When PbSnSSe (space group R3m, no. 160) ((0001) in-plane biaxial strain of +2.4%, no out-of-plane cell relaxation) is calculated with HSE06 (remark: doubtful: the cells may differ in a second way, such as a distortion that only some of them made, so their differences needn't come from the stated change), the calculated band gap is 0.66 eV.
We ran HSE12s on intermetallic Ta3VRh4 (space group I4/mmm, no. 139) and found that its calculated band gap is 0.00 eV.
We ran PBEsol on the niobium germanide Nb2Ge3 (space group I4/mmm, no. 139) (same cell size and shape as W2Ge3) and found that its calculated band gap is 0.00 eV.
When the tantalum tungsten molybdenum arsenide TaWMo2As4 (space group Pmm2, no. 25) (same cell size and shape as TaWMo2P4) is calculated with AM05, the calculated band gap is 0.00 eV.